Relaxed structures from a DFT study of S at the coincidence interface of Mo(110) with Ti(0001)

They can include metastable forms and reference structures, such as a clean host or a free molecule. Learned potentials proposed many of the starting structures, and made any amorphous part.

A slab (Mo90STi56, net moment 13.7 μB), relaxed in r2SCAN with the first 29 atoms held:
147
Lattice="0 7.7175 0 -13.6428 0 0 0 0 33.23" pbc="T T F"
Ti -8.291 3.054 13.339
Ti -9.329 5.986 13.331
Ti -7.268 0.128 13.408
Ti -10.351 1.197 13.42
Ti -13.25 1.734 13.438
Ti -2.464 1.994 13.427
Ti -5.329 2.305 13.435
Ti -11.328 4.028 13.448
Ti -0.557 4.403 13.429
Ti -3.414 4.654 13.423
Ti -6.286 5.035 13.434
Ti -1.513 7.059 13.43
Ti -4.371 7.33 13.424
Ti -12.299 6.763 13.455
Mo -11.559 0.61 15.735
Mo -0.627 0.633 15.671
Mo -8.83 0.688 15.682
Mo -3.367 0.73 15.662
Mo -6.092 0.772 15.713
Mo -12.452 3.169 15.702
Mo -9.736 3.237 15.693
Mo -1.538 3.235 15.662
Mo -7.003 3.317 15.715
Mo -4.283 3.332 15.669
Mo -13.357 5.752 15.683
Mo -10.648 5.784 15.722
Mo -2.453 5.841 15.659
Mo -7.922 5.859 15.689
Mo -5.194 5.923 15.683
S -4.743 1.936 4.859
Ti -6.587 3.497 6.318
Ti -2.966 0.489 6.368
Ti -11.596 2.007 6.529
Ti -12.589 4.801 6.549
Ti -1.874 5.414 6.526
Ti -7.744 6.268 6.533
Ti -13.586 7.604 6.548
Ti -5.881 0.798 6.58
Ti -8.705 1.34 6.584
Ti -0.868 2.621 6.57
Ti -3.752 3.226 6.566
Ti -9.624 4.161 6.581
Ti -4.752 5.865 6.602
Ti -10.634 6.953 6.601
Ti -13.187 1.56 8.744
Ti -2.47 2.015 8.714
Ti -5.394 2.559 8.71
Ti -8.22 3.087 8.658
Ti -11.288 3.724 8.728
Ti -0.571 4.32 8.721
Ti -6.383 5.242 8.662
Ti -12.284 6.504 8.738
Ti -1.568 7.082 8.661
Ti -4.387 7.546 8.724
Ti -7.393 0.254 8.77
Ti -10.315 1.003 8.77
Ti -3.415 4.797 8.789
Ti -9.328 5.887 8.775
Ti -2.871 0.361 11.092
Ti -5.748 0.801 11.106
Ti -0.946 2.657 11.121
Ti -3.829 3.059 11.109
Ti -6.69 3.533 11.073
Ti -9.681 4.108 11.134
Ti -1.891 5.395 11.116
Ti -4.817 5.789 11.111
Ti -7.643 6.244 11.129
Ti -10.699 7.001 11.147
Ti -13.618 7.625 11.131
Ti -8.651 1.307 11.156
Ti -11.671 2.096 11.164
Ti -12.609 4.869 11.15
Mo -10.629 1.949 17.925
Mo -13.37 1.957 17.888
Mo -7.923 1.99 17.935
Mo -5.19 1.993 17.886
Mo -2.458 1.976 17.867
Mo -11.542 4.519 17.91
Mo -8.825 4.548 17.943
Mo -0.636 4.532 17.875
Mo -6.104 4.572 17.895
Mo -3.369 4.557 17.867
Mo -12.459 7.097 17.902
Mo -9.725 7.103 17.941
Mo -7.016 7.143 17.914
Mo -4.279 7.134 17.874
Mo -1.548 7.112 17.869
Mo -11.559 0.684 20.131
Mo -8.821 0.687 20.137
Mo -6.089 0.691 20.123
Mo -3.365 0.693 20.108
Mo -0.643 0.681 20.112
Mo -12.467 3.252 20.123
Mo -9.736 3.262 20.139
Mo -6.996 3.26 20.131
Mo -4.274 3.269 20.111
Mo -1.552 3.258 20.108
Mo -13.376 5.823 20.117
Mo -10.649 5.833 20.136
Mo -7.907 5.831 20.136
Mo -5.182 5.84 20.115
Mo -2.458 5.834 20.106
Mo -2.458 1.974 22.346
Mo -3.365 4.547 22.345
Mo -0.642 4.546 22.347
Mo -4.273 7.119 22.347
Mo -1.55 7.119 22.346
Mo -13.376 1.974 22.35
Mo -10.645 1.973 22.361
Mo -7.913 1.974 22.36
Mo -5.182 1.974 22.352
Mo -11.556 4.545 22.36
Mo -8.823 4.546 22.36
Mo -6.092 4.547 22.356
Mo -12.467 7.119 22.355
Mo -9.734 7.118 22.361
Mo -7.002 7.119 22.359
Mo -11.557 0.688 24.595
Mo -8.824 0.687 24.599
Mo -6.091 0.687 24.594
Mo -3.366 0.687 24.588
Mo -0.641 0.687 24.589
Mo -12.467 3.261 24.593
Mo -9.735 3.26 24.598
Mo -7.001 3.26 24.596
Mo -4.274 3.26 24.59
Mo -1.55 3.26 24.587
Mo -13.375 5.833 24.591
Mo -10.646 5.833 24.597
Mo -7.912 5.832 24.598
Mo -5.182 5.832 24.592
Mo -2.458 5.833 24.587
Mo -13.376 1.977 26.719
Mo -10.646 1.977 26.72
Mo -7.913 1.971 26.719
Mo -5.182 1.97 26.718
Mo -2.457 1.973 26.718
Mo -11.557 4.549 26.72
Mo -8.824 4.546 26.719
Mo -6.092 4.543 26.719
Mo -3.365 4.544 26.718
Mo -0.642 4.549 26.718
Mo -12.467 7.122 26.719
Mo -9.735 7.12 26.719
Mo -7.002 7.115 26.719
Mo -4.273 7.116 26.718
Mo -1.55 7.12 26.718

A slab (Mo90STi56, net moment 13.5 μB), relaxed in r2SCAN with the first 29 atoms held:
147
Lattice="0 7.7175 0 -13.6428 0 0 0 0 33.23" pbc="T T F"
Ti -8.291 3.054 13.339
Ti -9.329 5.986 13.331
Ti -7.268 0.128 13.408
Ti -10.351 1.197 13.42
Ti -13.25 1.734 13.438
Ti -2.464 1.994 13.427
Ti -5.329 2.305 13.435
Ti -11.328 4.028 13.448
Ti -0.557 4.403 13.429
Ti -3.414 4.654 13.423
Ti -6.286 5.035 13.434
Ti -1.513 7.059 13.43
Ti -4.371 7.33 13.424
Ti -12.299 6.763 13.455
Mo -11.559 0.61 15.735
Mo -0.627 0.633 15.671
Mo -8.83 0.688 15.682
Mo -3.367 0.73 15.662
Mo -6.092 0.772 15.713
Mo -12.452 3.169 15.702
Mo -9.736 3.237 15.693
Mo -1.538 3.235 15.662
Mo -7.003 3.317 15.715
Mo -4.283 3.332 15.669
Mo -13.357 5.752 15.683
Mo -10.648 5.784 15.722
Mo -2.453 5.841 15.659
Mo -7.922 5.859 15.689
Mo -5.194 5.923 15.683
S -6.268 6.21 4.878
Ti -6.702 3.804 6.309
Ti -5.832 0.759 6.371
Ti -2.82 0.339 6.513
Ti -0.863 2.565 6.541
Ti -1.819 5.297 6.515
Ti -8.647 1.495 6.574
Ti -11.593 2.029 6.558
Ti -3.756 3.047 6.552
Ti -9.717 4.248 6.615
Ti -12.579 4.783 6.57
Ti -4.68 5.781 6.56
Ti -7.839 6.379 6.629
Ti -10.663 7.016 6.597
Ti -13.571 7.534 6.552
Ti -5.473 2.564 8.571
Ti -7.329 0.377 8.739
Ti -13.197 1.503 8.735
Ti -2.449 1.996 8.731
Ti -8.263 3.21 8.673
Ti -0.543 4.262 8.735
Ti -3.403 4.757 8.746
Ti -6.347 5.296 8.716
Ti -1.549 6.981 8.709
Ti -4.447 7.588 8.673
Ti -10.255 1 8.754
Ti -11.298 3.708 8.777
Ti -9.393 5.927 8.836
Ti -12.262 6.49 8.753
Ti -2.874 0.341 11.113
Ti -5.735 0.815 11.082
Ti -0.935 2.64 11.121
Ti -3.856 3.056 11.09
Ti -6.681 3.524 11.057
Ti -9.679 4.125 11.147
Ti -1.893 5.354 11.12
Ti -4.782 5.81 11.095
Ti -7.637 6.27 11.116
Ti -13.626 7.615 11.139
Ti -8.657 1.323 11.153
Ti -11.669 2.085 11.167
Ti -12.612 4.869 11.156
Ti -10.707 7.018 11.162
Mo -10.629 1.949 17.925
Mo -13.37 1.957 17.889
Mo -7.923 1.991 17.934
Mo -5.19 1.993 17.886
Mo -2.457 1.977 17.866
Mo -11.542 4.519 17.91
Mo -8.825 4.548 17.943
Mo -0.636 4.532 17.875
Mo -6.104 4.572 17.895
Mo -3.368 4.557 17.867
Mo -12.459 7.097 17.902
Mo -9.724 7.103 17.941
Mo -7.016 7.144 17.914
Mo -4.278 7.134 17.875
Mo -1.547 7.112 17.869
Mo -11.558 0.684 20.131
Mo -8.821 0.688 20.137
Mo -6.088 0.691 20.123
Mo -3.365 0.693 20.108
Mo -0.642 0.682 20.112
Mo -12.466 3.253 20.123
Mo -9.736 3.262 20.138
Mo -6.996 3.261 20.131
Mo -4.273 3.269 20.111
Mo -1.551 3.259 20.108
Mo -13.375 5.823 20.117
Mo -10.649 5.833 20.136
Mo -7.907 5.831 20.136
Mo -5.181 5.84 20.115
Mo -2.457 5.834 20.105
Mo -2.457 1.974 22.345
Mo -3.364 4.547 22.345
Mo -0.641 4.547 22.347
Mo -4.272 7.119 22.347
Mo -1.55 7.119 22.346
Mo -13.376 1.975 22.35
Mo -10.644 1.973 22.361
Mo -7.912 1.974 22.36
Mo -5.181 1.974 22.351
Mo -11.555 4.546 22.36
Mo -8.822 4.546 22.36
Mo -6.091 4.547 22.356
Mo -12.466 7.119 22.355
Mo -9.733 7.118 22.361
Mo -7.002 7.12 22.359
Mo -11.556 0.689 24.595
Mo -8.823 0.688 24.599
Mo -6.09 0.687 24.593
Mo -3.365 0.688 24.588
Mo -0.64 0.688 24.589
Mo -12.466 3.261 24.593
Mo -9.734 3.26 24.598
Mo -7 3.26 24.596
Mo -4.273 3.26 24.589
Mo -1.549 3.26 24.587
Mo -13.375 5.833 24.591
Mo -10.646 5.833 24.597
Mo -7.911 5.833 24.598
Mo -5.181 5.832 24.591
Mo -2.457 5.833 24.587
Mo -13.375 1.977 26.718
Mo -10.645 1.977 26.72
Mo -7.912 1.972 26.719
Mo -5.181 1.971 26.718
Mo -2.456 1.974 26.717
Mo -11.556 4.55 26.719
Mo -8.823 4.546 26.719
Mo -6.091 4.543 26.719
Mo -3.364 4.545 26.718
Mo -0.641 4.55 26.718
Mo -12.466 7.122 26.719
Mo -9.734 7.121 26.719
Mo -7.001 7.116 26.719
Mo -4.272 7.116 26.718
Mo -1.549 7.121 26.718

A slab (Mo90STi56, net moment 15.3 μB), relaxed in r2SCAN with the first 29 atoms held:
147
Lattice="0 7.7175 0 -13.6428 0 0 0 0 33.23" pbc="T T F"
Ti -8.291 3.054 13.339
Ti -9.329 5.986 13.331
Ti -7.268 0.128 13.408
Ti -10.351 1.197 13.42
Ti -13.25 1.734 13.438
Ti -2.464 1.994 13.427
Ti -5.329 2.305 13.435
Ti -11.328 4.028 13.448
Ti -0.557 4.403 13.429
Ti -3.414 4.654 13.423
Ti -6.286 5.035 13.434
Ti -1.513 7.059 13.43
Ti -4.371 7.33 13.424
Ti -12.299 6.763 13.455
Mo -11.559 0.61 15.735
Mo -0.627 0.633 15.671
Mo -8.83 0.688 15.682
Mo -3.367 0.73 15.662
Mo -6.092 0.772 15.713
Mo -12.452 3.169 15.702
Mo -9.736 3.237 15.693
Mo -1.538 3.235 15.662
Mo -7.003 3.317 15.715
Mo -4.283 3.332 15.669
Mo -13.357 5.752 15.683
Mo -10.648 5.784 15.722
Mo -2.453 5.841 15.659
Mo -7.922 5.859 15.689
Mo -5.194 5.923 15.683
Ti -2.846 0.358 6.502
Ti -5.77 0.872 6.511
Ti -8.691 1.439 6.548
Ti -0.886 2.579 6.521
Ti -3.815 3.103 6.498
Ti -6.744 3.627 6.518
Ti -12.583 4.79 6.543
Ti -1.867 5.327 6.511
Ti -4.791 5.844 6.504
Ti -7.72 6.39 6.53
Ti -13.557 7.547 6.532
Ti -11.605 2.025 6.557
Ti -9.655 4.209 6.569
Ti -10.627 6.977 6.571
Ti -7.358 0.359 8.716
Ti -13.22 1.528 8.727
Ti -2.488 2.042 8.695
Ti -5.396 2.56 8.69
Ti -8.324 3.124 8.736
Ti -11.28 3.74 8.742
Ti -0.55 4.277 8.714
Ti -3.46 4.78 8.697
Ti -6.38 5.317 8.697
Ti -12.252 6.495 8.734
Ti -1.523 7.019 8.701
Ti -4.431 7.526 8.695
Ti -10.293 0.979 8.755
Ti -9.306 5.915 8.754
Ti -2.871 0.363 11.103
Ti -5.747 0.804 11.102
Ti -0.94 2.641 11.117
Ti -3.835 3.071 11.105
Ti -6.679 3.533 11.102
Ti -9.682 4.142 11.144
Ti -12.624 4.87 11.15
Ti -1.906 5.368 11.108
Ti -4.793 5.792 11.105
Ti -7.64 6.266 11.125
Ti -13.609 7.619 11.134
Ti -8.655 1.309 11.153
Ti -11.661 2.093 11.157
Ti -10.697 6.999 11.151
Mo -10.629 1.95 17.925
Mo -13.371 1.958 17.888
Mo -7.923 1.992 17.933
Mo -5.191 1.994 17.887
Mo -2.456 1.977 17.867
Mo -11.542 4.518 17.908
Mo -8.825 4.549 17.943
Mo -0.635 4.533 17.876
Mo -6.103 4.573 17.895
Mo -3.37 4.558 17.867
Mo -12.458 7.098 17.902
Mo -9.724 7.104 17.941
Mo -7.016 7.144 17.914
Mo -4.277 7.135 17.873
Mo -1.548 7.112 17.868
Mo -11.56 0.684 20.128
Mo -8.82 0.689 20.139
Mo -6.086 0.695 20.121
Mo -3.365 0.693 20.109
Mo -0.641 0.681 20.115
Mo -12.466 3.254 20.125
Mo -9.736 3.263 20.138
Mo -6.997 3.261 20.133
Mo -4.271 3.27 20.109
Mo -1.554 3.259 20.106
Mo -13.377 5.821 20.115
Mo -10.65 5.833 20.138
Mo -7.905 5.833 20.133
Mo -5.182 5.843 20.118
Mo -2.457 5.836 20.107
Mo -13.382 1.978 22.343
Mo -2.457 1.976 22.346
Mo -6.085 4.546 22.348
Mo -3.364 4.548 22.346
Mo -9.733 7.119 22.345
Mo -4.274 7.123 22.349
Mo -1.549 7.117 22.348
Mo -10.645 1.973 22.363
Mo -7.912 1.979 22.364
Mo -5.184 1.978 22.356
Mo -11.555 4.543 22.364
Mo -8.821 4.548 22.361
Mo -0.639 4.546 22.352
Mo -12.463 7.118 22.36
Mo -7.005 7.122 22.363
Mo -11.577 0.658 24.55
Mo -8.836 0.701 24.61
Mo -6.099 0.711 24.605
Mo -3.369 0.688 24.592
Mo -0.644 0.685 24.587
Mo -12.456 3.254 24.611
Mo -9.734 3.261 24.595
Mo -7.011 3.271 24.613
Mo -4.273 3.267 24.589
Mo -1.55 3.256 24.587
Mo -13.366 5.811 24.603
Mo -10.633 5.822 24.609
Mo -5.179 5.838 24.589
Mo -2.453 5.836 24.591
Mo -7.892 5.867 24.553
Mo -10.705 1.905 26.737
Mo -13.391 1.971 26.715
Mo -5.197 1.988 26.723
Mo -2.467 1.977 26.716
Mo -3.355 4.544 26.717
Mo -0.627 4.535 26.723
Mo -8.768 4.622 26.737
Mo -6.075 4.552 26.714
Mo -12.455 7.105 26.698
Mo -9.734 7.121 26.712
Mo -7.013 7.137 26.698
Mo -4.27 7.122 26.718
Mo -1.553 7.119 26.718
Mo -7.927 1.992 26.803
Mo -11.544 4.532 26.799
S -9.696 3.235 28.441

A slab (Mo90STi56, net moment 13.4 μB), relaxed in r2SCAN with the first 29 atoms held:
147
Lattice="0 7.7175 0 -13.6428 0 0 0 0 33.23" pbc="T T F"
Ti -8.291 3.054 13.339
Ti -9.329 5.986 13.331
Ti -7.268 0.128 13.408
Ti -10.351 1.197 13.42
Ti -13.25 1.734 13.438
Ti -2.464 1.994 13.427
Ti -5.329 2.305 13.435
Ti -11.328 4.028 13.448
Ti -0.557 4.403 13.429
Ti -3.414 4.654 13.423
Ti -6.286 5.035 13.434
Ti -1.513 7.059 13.43
Ti -4.371 7.33 13.424
Ti -12.299 6.763 13.455
Mo -11.559 0.61 15.735
Mo -0.627 0.633 15.671
Mo -8.83 0.688 15.682
Mo -3.367 0.73 15.662
Mo -6.092 0.772 15.713
Mo -12.452 3.169 15.702
Mo -9.736 3.237 15.693
Mo -1.538 3.235 15.662
Mo -7.003 3.317 15.715
Mo -4.283 3.332 15.669
Mo -13.357 5.752 15.683
Mo -10.648 5.784 15.722
Mo -2.453 5.841 15.659
Mo -7.922 5.859 15.689
Mo -5.194 5.923 15.683
S -9.25 2.813 4.982
Ti -6.945 3.55 6.345
Ti -11.464 2.108 6.415
Ti -2.843 0.353 6.458
Ti -5.765 0.814 6.539
Ti -0.867 2.609 6.538
Ti -3.851 3.109 6.498
Ti -1.895 5.342 6.495
Ti -4.831 5.775 6.53
Ti -13.519 7.575 6.535
Ti -12.621 4.825 6.57
Ti -7.751 6.388 6.604
Ti -10.645 7.02 6.642
Ti -8.608 1.346 6.712
Ti -9.661 4.335 6.745
Ti -5.457 2.574 8.629
Ti -13.165 1.552 8.674
Ti -2.509 2.011 8.671
Ti -0.589 4.305 8.729
Ti -3.448 4.763 8.707
Ti -6.418 5.229 8.677
Ti -1.511 7.042 8.674
Ti -4.392 7.509 8.685
Ti -7.254 0.278 8.828
Ti -10.371 1.054 8.793
Ti -8.281 3.13 8.824
Ti -11.37 3.738 8.774
Ti -12.254 6.479 8.766
Ti -9.316 6.056 8.877
Ti -2.866 0.356 11.105
Ti -5.708 0.817 11.111
Ti -8.662 1.268 11.15
Ti -11.685 2.106 11.145
Ti -0.947 2.644 11.107
Ti -3.83 3.067 11.095
Ti -6.647 3.519 11.089
Ti -9.718 4.143 11.127
Ti -1.91 5.384 11.108
Ti -4.802 5.794 11.097
Ti -7.61 6.228 11.146
Ti -13.621 7.631 11.129
Ti -12.64 4.88 11.161
Ti -10.735 7.027 11.17
Mo -10.629 1.949 17.925
Mo -13.37 1.957 17.889
Mo -7.923 1.991 17.935
Mo -5.19 1.994 17.886
Mo -2.458 1.976 17.867
Mo -11.542 4.519 17.91
Mo -8.824 4.548 17.943
Mo -0.636 4.532 17.875
Mo -6.104 4.572 17.895
Mo -3.368 4.557 17.867
Mo -12.459 7.097 17.902
Mo -9.724 7.103 17.941
Mo -7.016 7.144 17.914
Mo -4.279 7.134 17.874
Mo -1.547 7.112 17.869
Mo -11.558 0.684 20.131
Mo -8.821 0.688 20.137
Mo -6.088 0.691 20.124
Mo -3.365 0.693 20.108
Mo -0.643 0.682 20.112
Mo -12.466 3.253 20.123
Mo -9.736 3.262 20.139
Mo -6.996 3.261 20.131
Mo -4.273 3.269 20.111
Mo -1.551 3.259 20.108
Mo -13.375 5.823 20.117
Mo -10.649 5.833 20.136
Mo -7.907 5.831 20.136
Mo -5.181 5.84 20.115
Mo -2.458 5.835 20.106
Mo -2.457 1.975 22.346
Mo -3.365 4.547 22.345
Mo -0.642 4.547 22.347
Mo -4.273 7.12 22.347
Mo -1.55 7.119 22.346
Mo -13.376 1.975 22.35
Mo -10.644 1.973 22.361
Mo -7.912 1.975 22.36
Mo -5.182 1.975 22.352
Mo -11.555 4.546 22.36
Mo -8.823 4.547 22.36
Mo -6.092 4.548 22.356
Mo -12.466 7.119 22.355
Mo -9.733 7.119 22.361
Mo -7.002 7.12 22.359
Mo -11.557 0.689 24.595
Mo -8.823 0.688 24.599
Mo -6.091 0.687 24.594
Mo -3.365 0.688 24.588
Mo -0.641 0.688 24.589
Mo -12.466 3.262 24.593
Mo -9.735 3.261 24.599
Mo -7.001 3.26 24.596
Mo -4.273 3.261 24.59
Mo -1.549 3.261 24.587
Mo -13.375 5.834 24.591
Mo -10.646 5.834 24.597
Mo -7.912 5.833 24.598
Mo -5.182 5.832 24.592
Mo -2.457 5.833 24.587
Mo -13.375 1.978 26.719
Mo -10.646 1.978 26.72
Mo -7.912 1.972 26.72
Mo -5.182 1.971 26.718
Mo -2.457 1.974 26.718
Mo -8.824 4.547 26.719
Mo -6.091 4.544 26.719
Mo -3.364 4.545 26.718
Mo -11.556 4.55 26.72
Mo -0.641 4.55 26.718
Mo -12.466 7.123 26.719
Mo -9.735 7.121 26.72
Mo -7.001 7.116 26.72
Mo -4.272 7.117 26.718
Mo -1.549 7.121 26.718
